First-principles data

HSbTe₃ [R-3, rhombohedral] was studied in DFT (PBEsol), where its calculated band gap equals 0.00 eV.
ZrGeO4 [R-3m] (+1.2% shear strain between [1-100] and [0001]) was studied in HSE06@PBE, where its calculated band gap equals 6.27 eV.
Within PBE+D3(BJ), a sheet of In6WSSe4 is found to have a density of states within about 0.2 eV of the Fermi level of 0.458 states/eV per atom.
Within AM05, TiNbN2 [P4/mmm] (remark: doubtful: it includes the strain energy of another functional's geometry) is found to have an energy relative to the P2/m structure of 22.32 meV/atom.